When a neutral Sn monovacancy (V_{Sn}) in Au4Mg2Sn [C2/m] (calculated in a cell of 42 atoms) is calculated with r²SCAN, the near-Fermi-level density of states (DOS, window half-width ≈ 0.4 eV) is 0.289 states/eV per atom.
We ran r2SCAN+SOC on Au substituting for W in W2C [P-31m] (1 in 18) and found that its near-Fermi-level density of states (DOS, window half-width ≈ 0.4 eV) is 0.451 states/eV per atom.
We ran LDA on Ba2Au3 [Cmcm] and found that its near-Fermi-level density of states (DOS, window half-width ≈ 0.4 eV) is 0.471 states/eV per atom.
We ran HSE06+D3(BJ) on Hf2NbS3Te3 [P3m1] and found that its near-Fermi-level density of states (DOS, window half-width ≈ 0.4 eV) is 0.345 states/eV per atom.
We ran r2SCAN+SOC on AgAu4Ba2Si3 [C222] and found that its near-Fermi-level density of states (DOS, window half-width ≈ 0.4 eV) is 0.372 states/eV per atom.
When an Al substitutional on Co (Al_{Co}) in C2Ca2CoN2 [Ibam] (1 out of 4) is calculated with r2SCAN+rVV10, the near-Fermi-level density of states (DOS, window half-width ≈ 0.4 eV) is 0.255 states/eV per atom.
When Al substituting for Ge in K4Au7Ge2 [R-3m] (1 in 4) is calculated with N12, the near-Fermi-level density of states (DOS, window half-width ≈ 0.4 eV) is 0.250 states/eV per atom.
When a neutral Ag monovacancy (V_{Ag}) in AgBaMg [I4/mmm] (calculated in a cell of 30 atoms) is calculated with MGGAC, the near-Fermi-level density of states (DOS, window half-width ≈ 0.4 eV) is 0.793 states/eV per atom.
We ran PBEsol on Ca2MgCu4 [I4/mcm] and found that its near-Fermi-level density of states (DOS, window half-width ≈ 0.4 eV) is 0.455 states/eV per atom.
When a neutral Pd-on-Sr antisite in BaSrMgPd [R3m] (28-atom cell) is calculated with LDA, the near-Fermi-level density of states (DOS, window half-width ≈ 0.4 eV) is 0.601 states/eV per atom.
We ran LDA on Mg substituting for Ti (site 2 of 3) in Ti5Cu3 [P4/mmm] (1 in 20) and found that its near-Fermi-level density of states (DOS, window half-width ≈ 0.4 eV) is 1.036 states/eV per atom.
When a Bi substitutional on Si (Bi_{Si}) in NSiTi2 [P6_3/mmc] (1 out of 8) is calculated with PBEsol, the near-Fermi-level density of states (DOS, window half-width ≈ 0.4 eV) is 0.510 states/eV per atom.
We ran rVV10 on a Ru substitutional on Nb (Ru_{Nb}) in AuNbS3 [P2_1/m] (1 out of 6) and found that its near-Fermi-level density of states (DOS, window half-width ≈ 0.4 eV) is 0.222 states/eV per atom.
We ran PBEsol on a Co substitutional on Ni (Co_{Ni}) in L21 AlNi2Sc (1 out of 16) and found that its near-Fermi-level density of states (DOS, window half-width ≈ 0.4 eV) is 0.649 states/eV per atom.
We ran r²SCAN on a neutral Mo interstitial (Mo_{i}) in IMo3Se3 [R-3] (calculated in a cell of 28 atoms) (remark: doubtful: the average over energy may be far from the value at the Fermi level itself, and can even change the other way) and found that its near-Fermi-level density of states (DOS, window half-width ≈ 0.4 eV) is 0.318 states/eV per atom.
We ran PBEsol on TiRu4Al3 [I4/mmm] and found that its near-Fermi-level density of states (DOS, window half-width ≈ 0.4 eV) is 0.678 states/eV per atom.
When a neutral Ge vacancy in Hf2GeSb [P63/mmc] (32-atom cell) is calculated with optB88-vdW, the near-Fermi-level density of states (DOS, window half-width ≈ 0.4 eV) is 0.517 states/eV per atom.
We ran HSE06 on Sb substituting for Sn in Rh3Sn [Pm-3m] (1 in 8) and found that its near-Fermi-level density of states (DOS, window half-width ≈ 0.4 eV) is 0.557 states/eV per atom.
We ran r2SCAN+rVV10 on tetragonal Pt2Si and found that its near-Fermi-level density of states (DOS, window half-width ≈ 0.4 eV) is 0.250 states/eV per atom.
We ran PBEsol on a Pd substitutional on Pt (Pd_{Pt}) (site 1 of 3) in Ba2Ga3Pt4Sb [C222] (1 out of 12) and found that its near-Fermi-level density of states (DOS, window half-width ≈ 0.4 eV) is 0.423 states/eV per atom.
We ran PBEsol+D3(BJ)-ATM on a neutral Np monovacancy (V_{Np}) in rock-salt NpS (calculated in a cell of 32 atoms) and found that its near-Fermi-level density of states (DOS, window half-width ≈ 0.4 eV) is 2.761 states/eV per atom, its spin polarization around the Fermi energy is 79.86 % and its maximum local spin moment is 3.335 μ_B.
We ran r2SCAN+SOC on a Ga substitutional on Si (Ga_{Si}) in AuSiSr [P-6m2] (1 out of 8) and found that its near-Fermi-level density of states (DOS, window half-width ≈ 0.4 eV) is 0.495 states/eV per atom.
When Pb substituting for Zr in Al4Zr2C5 [R-3m] (1 in 6) is calculated with MS-PBEl, the near-Fermi-level density of states (DOS, window half-width ≈ 0.4 eV) is 0.160 states/eV per atom.
We ran optB88-vdW on HfSi2Ti2 [P4/mbm] and found that its near-Fermi-level density of states (DOS, window half-width ≈ 0.4 eV) is 0.720 states/eV per atom.
When neutral Co on the Ni site (Co_{Ni}) in Co2NiPt [P4/mmm] (calculated in a cell of 32 atoms) is calculated with r²SCAN, the near-Fermi-level density of states (DOS, window half-width ≈ 0.4 eV) is 0.824 states/eV per atom, the spin polarization around the Fermi energy is -66.86 %, the net μ_spin per cell is 42.11 μ_B and the maximum local spin moment is 2.094 μ_B.
We ran AM05 on C3Ge3Si4Sn2 [Pm] (remark: doubtful) and found that its near-Fermi-level density of states (DOS, window half-width ≈ 0.4 eV) is 0.238 states/eV per atom.
When a neutral Zn monovacancy (V_{Zn}) in Rh2Sr3Zn [R-3c] (calculated in a cell of 24 atoms) is calculated with HSEsol, the near-Fermi-level density of states (DOS, window half-width ≈ 0.4 eV) is 0.377 states/eV per atom.
When a neutral In monovacancy (V_{In}) in HfInNb [I4mm] (calculated in a cell of 27 atoms) is calculated with HSE06, the near-Fermi-level density of states (DOS, window half-width ≈ 0.4 eV) is 0.593 states/eV per atom.
When Ag substituting for Au in SrCaAuSi3 [Fmmm] (1 in 4) is calculated with BEEF-vdW, the near-Fermi-level density of states (DOS, window half-width ≈ 0.4 eV) is 0.219 states/eV per atom.
When L21 Cu2InTi is calculated with PBEsol, the near-Fermi-level density of states (DOS, window half-width ≈ 0.4 eV) is 0.521 states/eV per atom.
When a neutral Se interstitial in WVS3Se [P3m1] (36-atom cell) is calculated with rVV10, the near-Fermi-level density of states (DOS, window half-width ≈ 0.4 eV) is 0.348 states/eV per atom, the spin polarization around the Fermi energy is -19.51 %, the net μ_spin per cell is 4.806 μ_B and the maximum local spin moment is 0.684 μ_B.
We ran r²SCAN on a Pb substitutional on Ga (Pb_{Ga}) in GaRu5Ti4 [P4/mmm] (1 out of 4) and found that its near-Fermi-level density of states (DOS, window half-width ≈ 0.4 eV) is 0.241 states/eV per atom.